DFT results

TPSS run on Hf3CN2 (C2/m) (remark: doubtful: it includes the strain energy of another functional's geometry) finished: energy relative to the C2/m order with 50% unlike pairs = 9.608 meV/atom